{"formula": "BiAlBr6", "sg": "P-1, triclinic", "xc": "r²SCAN + SOC", "valence-band spin-splitting energy [meV]": 0.00, "linear-in-k valence-band spin-splitting parameter [eV Å]": 0.00, "spin splitting of the conduction band [meV]": 0.00, "spin-splitting coefficient αCB [eV Å]": 0.00}
{"formula": "MgAl2SnO6", "sg": "R3, rhombohedral", "xc": "r2SCAN", "shear modulus G [GPa]": 118, "Young's modulus (Y) [GPa]": 297, "Poisson's ratio σ": 0.26, "theoretical density [g/cm^3]": 5.01, "modulus of hydrostatic compression [GPa]": 201, "elastic anisotropy index Aᵁ": 0.22}
{"formula": "Sr2NiAgAs2", "sg": "P-6m2, hexagonal", "xc": "r2SCAN", "ε″ (interband, 0.5 eV)": 17, "ε″ (interband, 0.75 eV)": 17, "ε″ (interband, 1 eV)": 3.8, "ε″ (interband, 1.25 eV)": 3.2, "ε″ (interband, 1.5 eV)": 4.8, "ε″ (interband, 2 eV)": 7.1}
{"formula": "Rh2BiSb", "sg": "P2_1/c, monoclinic", "xc": "r2SCAN", "formation energy per atom [eV atom⁻¹]": -0.36}